SnSeO [No. 144], +1% biaxial strain in (0001), no Poisson relaxation
functional: r2SCAN
hole effective mass (harmonic mean over directions): 1.399 m_e
total energy per atom referenced to zero strain: 0.436 meV/atom
mean in-plane stress σ∥ (positive = tensile): 0.431 GPa

CH4N2Se [P4/nmm], at 2 GPa
functional: rev-vdW-DF2
remark: doubtful
hole effective mass (harmonic mean over directions): 1.581 m_e

CaSnI4 [C2/m]
functional: rev-vdW-DF2
hole effective mass (harmonic mean over directions): 0.614 m_e
Hill shear modulus: 7.51 GPa
aggregate Young's modulus Y (VRH): 19.13 GPa
Poisson's ratio (Voigt–Reuss–Hill average): 0.273

AuC2N3 [No. 63]
functional: HSE06+D3(BJ)
remark: doubtful
hole effective mass (harmonic mean over directions): 0.663 m_e

ordered In0.5Al0.5Se [No. 122], pressurized to 0.5 GPa
functional: WC
hole effective mass (harmonic mean over directions): 0.446 m_e

C7H8O2Te [No. 2], pressurized to 1 GPa
functional: HSE06+D3(BJ)
remark: doubtful
hole effective mass (harmonic mean over directions): 1.586 m_e

In2AlP2As [No. 8]
functional: PBEsol
hole effective mass (harmonic mean over directions): 0.167 m_e

AsNO [No. 24]
functional: r2SCAN+D3(BJ)
hole effective mass (harmonic mean over directions): 2.265 m_e

AgAsF4 [P4/mmm]
functional: vdW-DF-C09
remark: doubtful
hole effective mass (harmonic mean over directions): 5.438 m_e

Cd5OTe4 [No. 119], pressurized to 2 GPa
functional: r2SCAN
hole effective mass (harmonic mean over directions): 0.670 m_e

CHN5O3 [No. 9], -2.4% [001] uniaxial strain
functional: r2SCAN+rVV10
remark: doubtful
hole effective mass (harmonic mean over directions): 4.094 m_e

chalcopyrite cadmium silicon arsenide, -1% [001] uniaxial strain
functional: r2SCAN
hole effective mass (harmonic mean over directions): 0.160 m_e
total energy per atom referenced to zero strain: 0.407 meV/atom
uniaxial normal stress (compression negative): -0.484 GPa

hexagonal zinc telluride [No. 186], +1% [11-20] uniaxial strain
functional: LDA
hole effective mass (harmonic mean over directions): 0.239 m_e
total energy per atom referenced to zero strain: 0.519 meV/atom
uniaxial normal stress (compression negative): 0.595 GPa
observed: unstrained ZnTe (phase not stated): hole mass = 0.6 m_e (directional geometric average mass)

Li14P2N6O3 [No. 147], +1.2% equibiaxial strain in (0001)
functional: PBEsol
remark: doubtful
hole effective mass (harmonic mean over directions): 2.473 m_e

Ga4P3Bi [I-42m]
functional: r2SCAN
hole effective mass (harmonic mean over directions): 0.148 m_e
median photon energy of the optical transitions: 3.962 eV

C9H9ClN2O2 [No. 2], +0.8% equibiaxial strain in (001)
functional: r2SCAN+D3(BJ)-ATM
hole effective mass (harmonic mean over directions): 2.752 m_e
total energy per atom referenced to zero strain: 0.061 meV/atom
mean in-plane stress σ∥ (positive = tensile): 0.112 GPa

Cs4CdSc2Cl12 [No. 166], sheared by +1.12% between the [11-20] and [1-100] axes
functional: PBEsol
remark: doubtful
hole effective mass (harmonic mean over directions): 1.707 m_e

PbSrNBr [No. 160]
functional: rev-vdW-DF2
hole effective mass (harmonic mean over directions): 1.076 m_e
median photon energy of the optical transitions: 4.623 eV

ordered KAlS1.5Te0.5 [No. 5]
functional: N12-SX
remark: doubtful
hole effective mass (harmonic mean over directions): 2.772 m_e

Al6NP4As [P3m1]
functional: BEEF-vdW
hole effective mass (harmonic mean over directions): 0.356 m_e
Hill shear modulus: 31.40 GPa
aggregate Young's modulus Y (VRH): 83.95 GPa
stiffness matrix element C11: 118.8 GPa
stiffness matrix element C12: 84.73 GPa

SnC [P63mc]
functional: TPSS
hole effective mass (harmonic mean over directions): 0.179 m_e

CH7P7O4 [Pc]
functional: r2SCAN+D3(BJ)
remark: doubtful
hole effective mass (harmonic mean over directions): 1.509 m_e

Pb2Nb2O7 [No. 12]
functional: PBEsol
hole effective mass (harmonic mean over directions): 0.650 m_e

SrGeF6 (strontium hexafluorogermanate) [No. 225]
functional: rev-vdW-DF2
remark: doubtful
hole effective mass (harmonic mean over directions): 6.494 m_e